| formula | space group | case | functional | mean atomic volume [Å3/atom] |
|---|---|---|---|---|
| monoclinic GeSi₂N₄ | Pm, no. 6 | -3% uniaxial strain along [010] | GFN1-xTB (tight binding) | 11.6 |
| Sr2GeTiO6 | P-3m1 | - | PBEsol | 12.9 |
| YSi2TaO8 | I-4m2 | +2% uniaxial strain along [100] | SevenNet-l3i5 (machine-learned potential) | 11.5 |
| trigonal Sc₂Ge₂Te₅ | P-3m1, no. 164 | -0.75% biaxial strain in the (0001) plane | LDA | 26.9 |
| orthorhombic TaSiCSn | Pmm2, no. 25 | - | PET-OMat-S (machine-learned potential) | 17.1 |
| orthorhombic ordered Sc₀.₅In₀.₅N | Pmn2₁, no. 31 | +2.4% uniaxial strain along [001] | r²SCAN | 15.1 |
| cubic TiAs | Fm-3m, no. 225 | -4.5% biaxial strain in the (001) plane | optB88-vdW | 16.3 |
| Bi2OTe2 | P4/nmm | - | MACE-MPA-0 (machine-learned potential) | 29.6 |